PBEsol on r2SCAN geometries gives Ir_Ta in a-Ta2N (mean over sites) (remark: not checked against measurements; a learned potential made the glass; some hops don't start from their lowest state; only 1 site gave a value; sites were chosen for an easy hop of the host's atom) a binding energy to a neighbouring Ta vacancy (positive if they attract) of 0.79 eV.
RPBE on r2SCAN geometries predicts that Ti_Ta in a-Ta50N32O18 (mean over sites) (remark: not checked against measurements; a learned potential made the glass; sites were chosen for an easy hop of the host's atom) has a binding energy to a neighbouring Ta vacancy (positive if they attract) of -0.08 eV and an activation energy of the vacancy hop relative to Ta's own (barrier difference less binding) of -0.32 eV.
r2SCAN meta-GGA gives B_Ta in a-Ta50Si20N30 (mean over sites) (remark: not checked against measurements; a learned potential made the glass; some hops differ from the host atom's; only 1 site gave a value; sites were chosen for an easy hop of the host's atom) a binding energy to a neighbouring Ta vacancy (positive if they attract) of 0.22 eV and an activation energy of the vacancy hop relative to Ta's own (barrier difference less binding) of -1.25 eV.
r2SCAN meta-GGA predicts that Li on Ta's site in amorphous Ta75Si25 (mean over sites) (remark: not checked against measurements; a learned potential made the glass; sites were chosen for an easy hop of the host's atom) has a binding energy to a neighbouring Ta vacancy (positive if they attract) of 0.20 eV, a barrier to hop into a neighbouring Ta vacancy of 0.16 eV and an activation energy of the vacancy hop relative to Ta's own (barrier difference less binding) of -0.55 eV.
r2SCAN meta-GGA predicts that substitutional V on the Ta site in amorphous TaB2 (mean over sites) (remark: not checked against measurements; a learned potential made the glass; sites were chosen for an easy hop of the host's atom) has a binding energy to a neighbouring Ta vacancy (positive if they attract) of -0.17 eV, a barrier to hop into a neighbouring Ta vacancy of 1.22 eV and an activation energy of the vacancy hop relative to Ta's own (barrier difference less binding) of -0.50 eV.
RPBE on r2SCAN geometries predicts that B on Ta's site in amorphous Ta75Si25 (mean over sites) (remark: not checked against measurements; a learned potential made the glass; some hops differ from the host atom's; sites were chosen for an easy hop of the host's atom) has a binding energy to a neighbouring Ta vacancy (positive if they attract) of -0.02 eV and an activation energy of the vacancy hop relative to Ta's own (barrier difference less binding) of 0.56 eV.